{"formula": "Cs2CdSnCl6", "sg": "Fm-3m", "xc": "r²SCAN+rVV10", "energy separation between the two highest valence bands [eV]": 1.90}
{"formula": "Tl2UO2F4", "sg": "C2/m", "xc": "r²SCAN+rVV10", "energy separation between the two highest valence bands [eV]": 0.26}
{"formula": "C2Br2F4", "sg": "P21/c", "xc": "r²SCAN+rVV10", "energy separation between the two highest valence bands [eV]": 0.00}
{"formula": "InS (indium monosulfide)", "sg": "R-3m", "xc": "r2SCAN meta-GGA", "energy separation between the two highest valence bands [eV]": 1.45}
{"formula": "TlAc(SeO4)2", "sg": "C2/m", "xc": "r2SCAN meta-GGA", "energy separation between the two highest valence bands [eV]": 0.22}
{"formula": "TlAgSnF6", "sg": "P312", "xc": "r2SCAN meta-GGA", "energy separation between the two highest valence bands [eV]": 0.00}
{"formula": "TlPbPrBr6", "sg": "P-31c", "xc": "r²SCAN+rVV10", "energy separation between the two highest valence bands [eV]": 0.15}
{"formula": "C20H22CdN8O6", "sg": "P-1", "xc": "r²SCAN+rVV10", "energy separation between the two highest valence bands [eV]": 0.00}
{"formula": "Fr3Rb5H8", "sg": "R-3m", "xc": "r²SCAN+rVV10", "energy separation between the two highest valence bands [eV]": 0.15}
{"formula": "Rb2Mg2O3", "sg": "P21/c", "xc": "r2SCAN meta-GGA", "energy separation between the two highest valence bands [eV]": 0.00}
{"formula": "NaRaBO3", "sg": "C2/m", "xc": "r2SCAN meta-GGA", "energy separation between the two highest valence bands [eV]": 0.03}
{"formula": "Na2GeBr4", "sg": "Pbam", "xc": "r²SCAN+rVV10", "energy separation between the two highest valence bands [eV]": 0.00}
{"formula": "C14H8Cl2", "sg": "P-1", "xc": "r²SCAN+rVV10", "energy separation between the two highest valence bands [eV]": 0.02}
{"formula": "Li3CuZr2S6", "sg": "C2/m", "xc": "r2SCAN meta-GGA", "energy separation between the two highest valence bands [eV]": 0.25}
{"formula": "Sr(OH)Br (strontium hydroxide bromide)", "sg": "C2/m", "xc": "r2SCAN meta-GGA", "energy separation between the two highest valence bands [eV]": 0.09}
{"formula": "KCN (potassium cyanide)", "sg": "R3m", "xc": "r2SCAN meta-GGA", "energy separation between the two highest valence bands [eV]": 1.89}
{"formula": "C11H18N4O2S2", "sg": "P-1", "xc": "r²SCAN+rVV10", "energy separation between the two highest valence bands [eV]": 0.01}
{"formula": "K2CoH5", "sg": "P4/mmm", "xc": "r2SCAN meta-GGA", "energy separation between the two highest valence bands [eV]": 0.00}
{"formula": "pyrargyrite (silver thioantimonite)", "xc": "r2SCAN meta-GGA", "energy separation between the two highest valence bands [eV]": 1.11}
{"formula": "CaPtF6 (calcium hexafluoroplatinate)", "sg": "P-31c", "xc": "r2SCAN meta-GGA", "energy separation between the two highest valence bands [eV]": 0.02}
{"formula": "Na2YBiS4", "sg": "P2/m", "xc": "r2SCAN meta-GGA", "energy separation between the two highest valence bands [eV]": 0.64}
{"formula": "Cs3Ac(AsO4)2", "sg": "P-3m1", "xc": "r2SCAN meta-GGA", "energy separation between the two highest valence bands [eV]": 0.00}
{"formula": "Ca2H2Te", "sg": "I4/mmm", "xc": "r2SCAN meta-GGA", "energy separation between the two highest valence bands [eV]": 0.95}
{"formula": "KMoO2(PO4)", "sg": "Fddd", "xc": "r2SCAN meta-GGA", "energy separation between the two highest valence bands [eV]": 0.00}
{"formula": "NaTlMgCl6", "sg": "P-31c", "xc": "r²SCAN+rVV10", "energy separation between the two highest valence bands [eV]": 0.00}
{"formula": "PdSnTe3", "sg": "C2/m", "xc": "r²SCAN+rVV10", "energy separation between the two highest valence bands [eV]": 0.16}
{"formula": "K2UGeO6", "sg": "P42/m", "xc": "r2SCAN meta-GGA", "energy separation between the two highest valence bands [eV]": 0.00}
{"formula": "Cs2SnSb2S6", "sg": "P-3", "xc": "r²SCAN+rVV10", "energy separation between the two highest valence bands [eV]": 0.14}
{"formula": "MgTe (magnesium telluride)", "sg": "P42/mnm", "xc": "r²SCAN+rVV10", "energy separation between the two highest valence bands [eV]": 0.01}
{"formula": "Ga2Te2IBr", "sg": "Cm", "xc": "r²SCAN+rVV10", "energy separation between the two highest valence bands [eV]": 0.03}
{"formula": "Ag2WO4", "sg": "Pnnm", "xc": "r2SCAN meta-GGA", "energy separation between the two highest valence bands [eV]": 0.00}
{"formula": "SrPd(SeO3)2", "sg": "C2/c", "xc": "r2SCAN meta-GGA", "energy separation between the two highest valence bands [eV]": 0.00}